DFT results

Task: estimate the r²SCAN+rVV10 result for an unsupported 5-cation-layer HfO₂ (1̄11) slab cleaved from the monoclinic P21/c phase (clean surface) (remark: not checked against measurements; the k-mesh can miss a band edge).
Answer: electron affinity (from the bulk band edge, mean of both faces) 2.73 eV

Task: estimate the PBEsol result for a (110)-oriented SrTiO₃/BaTiO₃ perovskite superlattice (2 and 2 cation planes in turn, stress-free, space group Pc, pseudocubic axes a ≤ b) (remark: not checked against measurements).
Answer: lattice constant a 3.945 Å, lattice constant b 3.945 Å, lattice constant c 3.935 Å, volume per formula unit 61.23 Å³, mean bond angle at the anions that join octahedra 173.7 degrees and largest deviation of a cell angle from 90° 0.2 degrees

Q: What does optB88-vdW//rev-vdW-DF2 give for c-C(CO)CHCHCHCH/Rh(211) (remark: the same calculation in rev-vdW-DF2 missed its lab check on binding energies)?
A: The harmonic free energy of adsorption at 10 Pa (200 °C) is -2.13 eV, the harmonic free energy of adsorption at 10 Pa (300 °C) is -1.82 eV and the harmonic free energy of adsorption at 10 Pa (400 °C) is -1.51 eV.

Q: What does r²SCAN-D4/SMD//B3LYP-D4 with no outer waters give for the aqueous conversion of [Cd(C6H4O2)(H2O)3] (distorted square pyramidal, singlet, ligand bound by 2 phenolic O) to [Cd(C6H5O2)(OH)(H2O)] (seesaw, singlet, ligand bound by 1 phenolic O and 1 phenolic OH, protonated at coordinated phenolic O) (balanced by liquid water; ligand, in any protonation state: catecholate) (remark: not checked against measurements)?
A: The standard Gibbs energy change at 25 °C is 20.8 kJ/mol.

Task: estimate the r²SCAN+rVV10 result for the reaction SnCl2(g) + H* → SnHCl2* (insertion in a surface bond) at a surface Ge atom next to Ge on (2×1) phase of H-capped Si(001) (2.36 nm² surface cell) (remark: not checked against measurements).
Answer: adsorption energy before reaction (negative if bound) -0.67 eV and reaction energy (from the separated reactants to the product) -0.67 eV

Task: estimate the optB88-vdW//rev-vdW-DF2 result for the reaction of Mo(CO)₆(g) with 2 SiHCl₃(g) and 2 H₂(g) to give MoSi₂(s), 6 CO(g) and 6 HCl(g) (remark: this method missed its lab check, putting depositions too far uphill).
Answer: electronic reaction energy 8.68 eV, reaction free energy with each gas at 1 bar (200 °C) 3.64 eV, reaction free energy with each gas at 1 bar (300 °C) 2.66 eV and reaction free energy with each gas at 1 bar (400 °C) 1.70 eV

Q: What does ωB97M(2)//PBE0-D3(BJ) give for the gas-phase reaction AlH(CH3)Cl → Al(CH3) + HCl (remark: the same calculation in ωB97M-V missed its lab check)?
A: The reaction enthalpy at 298 K is 268.9 kJ/mol.

Task: estimate the HSE06 result for a vacant O site near the interface of SiO₂ on 4H-SiC (0001) and (000-1) (5.0 Å into the a-SiO₂ from interface 1, (0001) Si face of 4H-SiC in contact with SiO₂, bonded to 2 Si) (remark: one site in one model; one charge is only metastable; this method missed its lab check; includes rebonding).
Answer: vertical level above valence band of 4H-SiC (charge +1 to 0) 1.76 eV, relaxation energy after the vertical transition (charge +1 to 0) 2.39 eV and mass-weighted displacement ΔQ between the charge states (+1/0) 4.2 amu^½ Å

Task: estimate the rev-vdW-DF2 result for CF on Ru(0001) with one hcp-hollow O per four surface Ru atoms in a (2×2) arrangement (molecular adsorbate, areal density 0.99 nm⁻²) (remark: at best metastable, as a reacted form is lower in r2SCAN+rVV10).
Answer: shortest bond from adsorbate C to surface Ru 2.01 Å

Task: estimate the r2SCAN result for Ni₄B₃ (C2/c, monoclinic) (r²SCAN meta-GGA geometry, axes labelled c, a, b from longest to shortest).
Answer: product ρλ of resistivity and mean free path (constant mean free path, from the conductivity's mean over directions) 16.1 ×10⁻¹⁶ Ω m²

Q: What does r2SCAN give for a F dopant on a N site in boron nitride (F4̄3m, cubic) (electrically neutral) (remark: rough, as a distortion around the defect is nearly unstable)?
A: The on-site force constant of F (softest direction) is 4.5 eV/Å², the on-site force constant of F (intermediate direction) is 4.5 eV/Å² and the on-site force constant of F (stiffest direction) is 6.9 eV/Å².

Task: estimate the r²SCAN + T-matrix and Boltzmann transport result for a Ga dopant on a Be site in bromellite (beryllium monoxide) (defect charge +1, conc. 1E20 cm-3, w/o free-carrier scattering, directional avg.) (remark: this method missed its lab check on dopants that give free carriers).
Answer: lattice thermal conductivity at 300 K (with only the defect's mass change) 191 W/(m K)

Q: What does rev-vdW-DF2 give for AlH(CH₃)₂I(a) → AlH(CH₃)₂(a) + I(a) on the Al-terminated (110) face of Al₃Ti (remark: this method puts whole depositions too far uphill; a bond is so stretched that an adsorbate may be little more than its pieces)?
A: The reaction energy (each species adsorbed separately) is 0.02 eV.

Task: estimate the PBE0-D3(BJ)/SMD//B3LYP-D4 result for the aqueous cleavage of the Si-O bond of Si(OSi(OH)3)2(OH)-OSi(OH)3 (a cluster model of SiO2) by OH⁻ (3 further explicit waters, etchant at 1 mol/L, associative path) (remark: this method missed its lab check).
Answer: Gibbs energy of the reactant complex relative to the separated reactants (25 °C) -52.0 kJ/mol, Gibbs energy of the first intermediate relative to the separated reactants (adduct, 25 °C) 21.2 kJ/mol, Gibbs energy of the second intermediate relative to the separated reactants (adduct, 25 °C) 5.1 kJ/mol, Gibbs energy of the third transition state relative to the separated reactants (Si-O breaks, 25 °C) 21.8 kJ/mol and Gibbs energy of the product complex relative to the separated reactants (25 °C) -29.1 kJ/mol

Q: What does ωB97M-V//ωB97X-D3(BJ) give for the gas-phase dissociation GeMe3(OH) → GeMe3 + OH (remark: not checked against measurements)?
A: The bond dissociation energy at 0 K is 4.54 eV.

Q: What does ωB97X-D3(BJ) give for the gas-phase reaction MoO2Br2 + SiF(OH)(OSiH3)2 → MoO2(OSiF(OSiH3)2)Br + HBr (second reactant: a molecular model of a silanol beside a fluoride; surface modeled: silica)?
A: The Mo-Br distance (reacting bond in the first reactant) is 2.38 Å, the Mo-Br Mayer bond order (reacting bond in the first reactant) is 1.03, the Hirshfeld charge on the Mo in the first reactant is 0.83 e, the H-O distance (reacting bond in the second reactant) is 0.96 Å and the H-O Mayer bond order (reacting bond in the second reactant) is 0.93.

Q: What does r²SCAN with semicore states give for an O atom (bonded to 1 In, 1 Ga and 1 Zn at 1.85 to 2.02 Å) in low-density a-InGaZnO₄ model with ρ = 4.75 g·cm⁻³ (pristine structure from quench run 6) (remark: such values missed their lab check; a learned potential made the glass)?
A: The quadrupole coupling C_Q of ¹⁷O is 5.53 MHz.

Q: What does r2SCAN give for wurtzite AlN with 6.25% Mg and 2.08% W on the cation sublattice (zero stress, one Al₄₄Mg₃WN₄₈ special quasirandom structure (SQS)) (remark: the same calculation in r2SCAN+rVV10 missed its lab check)?
A: The optical permittivity perpendicular to c is 4.34 and the optical permittivity along c is 4.60.

Q: What does transition-state theory on r²SCAN+rVV10 give for the etch step *Cu + *Cl → CuCl(g) (the Cu is an adatom, and takes Cl from the terrace) on Cu(100) with 1.0×10¹⁴ Cl/cm² on its terrace (surface unit cell of 1.01 nm²) (remark: not checked against measurements; a higher saddle may lie on the way; the products lie above the transition state)?
A: The log10 of the rate constant of crossing the barrier in s⁻¹ (25 °C) is 8.9, the log10 of the rate constant of crossing the barrier in s⁻¹ (250 °C) is 10.6 and the log10 of the rate constant of crossing the barrier in s⁻¹ (600 °C) is 11.5.

Task: estimate the rev-vdW-DF2 result for SiF2 adsorbed on Mo(110) precovered with 10.7 O per nm² (1.12 nm² cell) (remark: the layer rearranges into a higher form than its reference, and a lower one may exist; the layer has a lower arrangement that the search missed).
Answer: shortest bond from adsorbate F to surface Mo 2.42 Å, shortest bond from adsorbate Si to surface Mo 2.48 Å and longest F-Si bond length within the adsorbate 1.67 Å

Q: What does ωB97M-V//ωB97X-D3(BJ) give for the gas-phase dissociation AlH(iPr)⁻ → Al(iPr) + H⁻ (remark: not checked against measurements)?
A: The dissociation energy at 0 K is 2.21 eV.

Q: What does HISS give for an O vacancy in amorphous In-Ga-Zn oxide (In:Ga:Zn = 5:1:6) (162-atom sample no. 3) (remark: a learned potential made the glass; not checked against measurements)?
A: The transition level below conduction band (+2/0, between each charge's most stable site) is -0.15 eV.

Q: What does r²SCAN + Landauer transport give for the FCC Al (111) / C11b WSi₂ (110) heterostructure (bottom-up sequence, lattice matching 7:3 (surface cells), largest strain 2.6%, in-plane rotation of close-packed rows 19° per successive crystal) (remark: this method missed its lab check on sharp joins of pure metals; an idealized interface; sensitive to the cell, as the crystal has few channels)?
A: The specific resistance is 6.93 fΩ m², the mean electron reflection probability (incident from the lower Al) is 93.1 %, the mean electron reflection probability (incident from the upper WSi2) is 32.3 % and the Landauer conductance per area is 0.09058 ×10¹⁵ S/m².

Q: What does PBEsol ΔSCF on r²SCAN geometries give for Si on Zn's site in wurtzite ZnO (P63mc) (charge +2, atom: Zn with 4 O at 1.94 to 2.14 Å, 3.3 Å from the defect) (remark: such values missed their lab check, which had only other elements)?
A: The core-level Zn 2p binding-energy shift (relative to the perfect crystal) is 1.06 eV.

Q: What does r²SCAN+rVV10 give for the reaction Si-O + H2 → Si-H + H-O of one molecule with one Si-O bond in a-Si₂N₂O (pre-reactive complex, one typical scissile bond (1.6 Å), attack at Si bearing 3 O and 1 N, leaving-group O attached to 2 Si, angle at O of 145°) (remark: a learned potential made the glass)?
A: The distance from the attacked Si to the leaving O is 1.60 Å, the distance from the attacked Si to the molecule's attacking H is 3.22 Å, the distance from the molecule's attacking H to the transferred H is 0.75 Å and the distance from the leaving O to the transferred H is 3.16 Å.

Task: estimate the rev-vdW-DF2 result for Nb₂F₅ (Im3̄m, cubic) (remark: has imaginary modes; open d shells are described poorly without a U).
Answer: highest phonon frequency, without LO-TO splitting 571 cm-1, zero-point energy 0.054 eV/atom and vibrational entropy at 298 K per mole of formula units 156.9 J/(mol K)

Task: estimate the harmonic transition-state theory on r²SCAN+rVV10//rev-vdW-DF2 result for the reaction Ir(MeCp)(cod)* → Ir(cod)* + (MeCp)* on Ir(111) precovered with 0.6 (MeCp) per nm² (1.61 nm² cell, cod: 1,5-cyclooctadiene) (remark: the same calculation in rev-vdW-DF2 missed its lab check on clean surfaces' barriers; any barrier to entering the layer is left out; the saddle is mainly another motion than the bond's breaking; may be too fast, as any rise to the separated fragments isn't counted).
Answer: log10 of the reaction probability per collision from the gas (300 °C, if the layer doesn't block it) -0.3

Task: estimate the LDA result for rutile-type TiO₂ (C2/m phase in a (111) film, misfit strain um = -0.5%, referred to ideal rutile axes a ≤ b) (remark: the same calculation in r2SCAN+rVV10 missed its lab check; r2SCAN+rVV10 missed a lab check of how strain shifts anatase's soft mode; undoped rutile TiO2 comes out much too soft).
Answer: soft-mode frequency along a 127 cm-1, soft-mode frequency along b 127 cm-1, soft-mode frequency along c 127 cm-1, soft-mode share of the ionic permittivity along a 0.44, soft-mode share of the ionic permittivity along b 0.44 and soft-mode share of the ionic permittivity along c 0.20

Q: What does r2SCAN give for an O atom (bonded to 1 In, 1 Ga and 2 Zn; 2.76 Å from the defect) at an O vacancy (charge +2; the missing O was bonded to 2 In and 2 Zn; nearest metals Zn at 1.8 Å, In at 2.3 Å, Zn at 2.9 Å, In at 2.9 Å and Zn at 3.2 Å) in non-crystalline In–Ga–Zn oxide with [In]:[Ga]:[Zn] = 2:1:2 (remark: such values missed their lab check; a learned potential made the glass)?
A: The quadrupole coupling C_Q of ¹⁷O is -2.49 MHz and the field-gradient asymmetry η is 0.42.

Task: estimate the r2SCAN result for an oxygen divacancy in monoclinic gallium sesquioxide (3-fold Ga-coordinated O site (mean distance 1.87 Å) and 3-fold Ga-coordinated O site (mean distance 1.87 Å), total magnetic moment 1 μB for q = +1 and 0 μB for q = 0, metastable configuration for q = +1) (remark: one charge is never the lowest (negative U)).
Answer: mass-weighted displacement ΔQ between the charge states (+1/0) 3.23 amu^½ Å and largest displacement of an atom between the charge states (+1/0) 0.23 Å

Q: What does rev-vdW-DF2 give for MoO(OH)Cl₂(ads) on Mo₃Si(110) with Si termination?
A: The longest Mo-O bond length within the adsorbate is 2.15 Å and the O-H bond length within the adsorbate is 0.99 Å.

Task: estimate the optB88-vdW//rev-vdW-DF2 result for the reaction CH3* → CH2* + H* on Pt(111) (remark: the same calculation in rev-vdW-DF2 missed its lab check).
Answer: activation barrier from the adsorbed reactant 0.83 eV